Computed values

- cubic cesium sodium uranium oxide (Cs₄NaU₃O₁₂) (Im-3m, #229): r2SCAN electrons per atom (filled shells, O 2p) 4.6, band centre from the Fermi level (filled shells, O 2p) -1.95 eV
- CaAsN (P21/m): r2SCAN bulk modulus 67 GPa
- tetragonal CuPSiZr (P4/nmm, #129): r2SCAN interband ε2 (0.5 eV) 33, interband ε2 (0.75 eV) 33, interband ε2 (1 eV) 25, interband ε2 (1.25 eV) 20, interband ε2 (1.5 eV) 20, interband ε2 (2 eV) 20
- cubic La-Cr-Ga compound La₄CrGa₁₂ (Im-3m, #229): r2SCAN states at the Fermi level 0.40 per eV per atom
- tetragonal lanthanum palladium fluoride (LaPd₂F₁₁) (I4/mcm, #140): r2SCAN calculated band gap 1.74 eV
- V5WSi2 (P-4m2): r2SCAN colour CIELAB (L*) 81, colour CIELAB (a*) -1, colour CIELAB (b*) 0.00, colour CIELAB (C*) 1
- cubic Pu-In compound PuIn₃ (Pm-3m, #221): r2SCAN states at the Fermi level 0.69 per eV per atom
- La2Pt4In3Ge (P-4m2): r2SCAN width of hyperbolic range 0.00 eV, mean interband ε2 from 800 to 2500 nm 39